| formula | space group | method | result |
|---|---|---|---|
| Ni3Te2Se4 | C2/m, monoclinic | DFT-r2SCAN | bulk modulus 73 GPa |
| C10H12IN5O3 | P21, monoclinic | r2SCAN+SOC | valence-band spin splitting 4 meV; conduction-band spin splitting 1 meV |